| Compound | Space group | Case | Method | Result |
|---|---|---|---|---|
| Mn$_{3}$Ni$_{4}$Sb$_{3}$(010) | Imm2 | - | learned potential, on a structure that it relaxed and DFT didn't | ΔE_C* (MLFF energy and relaxation, not DFT-relaxed) 2.95 eV; ΔE_O* (MLFF energy and relaxation, not DFT-relaxed) -0.33 eV; E$_{ads}$(C) − E$_{ads}$(O) from an MLIP (MLIP-relaxed structure, no DFT relaxation) 3.28 eV |
| PrCoSi$_{2}$(110) | Cmcm | - | learned potential, on a structure that it relaxed and DFT didn't | ΔE_C* (MLFF energy and relaxation, not DFT-relaxed) 2.22 eV; CH$_{3}$ adsorption energy from a machine learning potential (structure relaxed with that potential, not DFT) 0.35 eV; adsorption energy difference (C minus CH$_{3}$) from a machine-learning interatomic potential at its own optimized geometry without DFT reoptimization 1.87 eV |
| Mg$_{2}$PdAg(110) | Fm-3m | - | learned potential, on a structure that it relaxed and DFT didn't | ΔE_C* (MLFF energy and relaxation, not DFT-relaxed) 3.70 eV; CH$_{3}$ adsorption energy from a machine learning potential (structure relaxed with that potential, not DFT) 0.84 eV; adsorption energy difference (C minus CH$_{3}$) from a machine-learning interatomic potential at its own optimized geometry without DFT reoptimization 2.86 eV |
| PdPtSn$_{2}$(10-10) | P-3m1 | - | learned potential, on a structure that it relaxed and DFT didn't | ΔE_C* (MLFF energy and relaxation, not DFT-relaxed) 4.18 eV; CH$_{3}$ adsorption energy from a machine learning potential (structure relaxed with that potential, not DFT) 0.42 eV; adsorption energy difference (C minus CH$_{3}$) from a machine-learning interatomic potential at its own optimized geometry without DFT reoptimization 3.76 eV |
| LaRhIn2 | Cmcm | (112) surface | learned potential, on a structure that it relaxed and DFT didn't | ΔE_C* (MLFF energy and relaxation, not DFT-relaxed) 3.17 eV; CH$_{3}$ adsorption energy from a machine learning potential (structure relaxed with that potential, not DFT) 0.54 eV; adsorption energy difference (C minus CH$_{3}$) from a machine-learning interatomic potential at its own optimized geometry without DFT reoptimization 2.63 eV |
| Mg$_{4}$Rh$_{7}$P$_{6}$(111) | Im-3m | - | learned potential, on a structure that it relaxed and DFT didn't | ΔE_C* (MLFF energy and relaxation, not DFT-relaxed) 2.81 eV |
| RhPdIn$_{2}$(110) | Fm-3m | - | learned potential, on a structure that it relaxed and DFT didn't | ΔE_C* (MLFF energy and relaxation, not DFT-relaxed) 3.57 eV; CH$_{3}$ adsorption energy from a machine learning potential (structure relaxed with that potential, not DFT) 0.90 eV; adsorption energy difference (C minus CH$_{3}$) from a machine-learning interatomic potential at its own optimized geometry without DFT reoptimization 2.67 eV |
| ZnIr₄B₃(001) | No. 38 | - | learned potential, on a structure that it relaxed and DFT didn't | ΔE_C* (MLFF energy and relaxation, not DFT-relaxed) 4.06 eV; CH$_{3}$ adsorption energy from a machine learning potential (structure relaxed with that potential, not DFT) 0.75 eV; adsorption energy difference (C minus CH$_{3}$) from a machine-learning interatomic potential at its own optimized geometry without DFT reoptimization 3.32 eV |